DFT results

compound	space group	case	theory	remark	result
SrRhZn	#74	-	optB86b-vdW	-	mean density of states in a window of roughly ±0.2 eV centred on E$_{F}$ 0.476 states/eV per atom
YSc$_{2}$AlN$_{4}$	#166	-	r2SCAN	-	enthalpy of formation -1.81 eV atom⁻¹
Mg7ZnO8	Cmmm	-	DD-r2SCANH	-	calculated E$_{g}$^dir 7.661 eV
ZrWIr$_{6}$	#187	-	PBEsol	-	lowest zone-centre optic mode frequency (negative when imaginary) 107.8 1/cm; phonon contribution to the basal-plane electrical resistivity at 300 K 11.34 μΩ cm; c-axis ρ$_{e}$-ph at 300 K 9.382 μΩ cm; λ 0.244; mean free path of electrons at 300 K 14.21 nm
GeSe$_{2}$O$_{8}$	#12	-	r2SCAN+rVV10	-	enthalpy of formation -0.78 eV atom⁻¹
MgAg$_{2}$SnTe$_{4}$	#82	-	LAK	-	calculated electronic band gap 0.84 eV
Ga$_{3}$AlSbP$_{3}$	#6	-	PBEsol	-	enthalpy of formation -0.32 eV atom⁻¹
CaNiF$_{6}$	#148	+3% uniaxial strain along [1-100]	r2SCAN+rVV10	-	energy difference ΔE with respect to the unstrained lattice 0.825 meV atom⁻¹; axial stress under uniaxial loading (tensile positive) 0.720 GPa
Ba$_{2}$Cu$_{3}$AgO$_{4}$	#12	at 1.5 GPa	r2SCANh	-	calculated E$_{g}$^dir 2.675 eV
TaNb$_{3}$Ni$_{2}$	#38	-2.4% biaxial strain in the (100) plane	PET-MAD-S 1.6 (machine-learned potential)	without LO-TO splitting	top zone-centre optical mode 267 1/cm
Ag$_{2}$ZnSiO$_{4}$	#7	-0.5% uniaxial strain along [001]	HSE06	-	maximum distance from O to its first-shell neighbors 1.642 Å; average transverse strain 0.201 %
VW3CN3	Pmm2	-	PBEsol	-	mean atomic volume 9.7 Å³/atom
WO$_{2}$	#225	+1% biaxial strain in the (001) plane	LDA	-	mean density of states in a window of roughly ±0.2 eV centred on E$_{F}$ 1.309 states/eV per atom; mean Fermi velocity ⟨v$_{F}$⟩ 2.126 10⁵ m/s; energy difference ΔE with respect to the unstrained lattice 0.752 meV atom⁻¹; average in-plane normal stress (+ tensile, − compressive) 2.018 GPa
AgCd$_{2}$AlSe$_{4}$	#121	-	PBEsol	without LO-TO splitting	top zone-centre optical mode 341 1/cm
CsMgSbBr$_{6}$	#149	at 6 GPa	HISS	-	lowest zone-centre optic mode frequency (negative when imaginary) -43.77 1/cm
MgCd2F6	P-31m	-	rev-vdW-DF2	-	calculated electronic band gap 3.43 eV